Calculated properties

polar Pca2₁ phase of ZrO2 with 6.25 cat.% Gd and 6.25 cat.% Ta, fully relaxed, one Zr28Gd2Ta2O64 special quasirandom structure (SQS), single-domain, x_1 along the long axis and x_3 along P, with P referenced to fluorite; HSE06 (remark: not checked against measurements); 33 component of the piezoelectric strain tensor d: -1.8 pm/V; 31 component of the piezoelectric strain tensor d: -5.1 pm/V; 32 component of the piezoelectric strain tensor d: -2.3 pm/V; 15 component of the piezoelectric strain tensor d: -4.2 pm/V; 24 component of the piezoelectric strain tensor d: 7.9 pm/V; d33,f (clamped film, along c): -3.90 pm/V